First-principles data

monoclinic CuGaI₃Br (No. 8); PBE+D3(BJ) (remark: doubtful: the cell and its end members may not have kept one structure); enthalpy of mixing ΔH_mix from the C2/m end members CuGaBr₄ and CuGaI₄ 3.212 meV per atom
CuGaIBr3 (Cm); LDA (remark: doubtful: it includes the strain energy of another functional's geometry); enthalpy of mixing ΔH_mix from the C2/m end members CuGaBr₄ and CuGaI₄ 14.33 meV per atom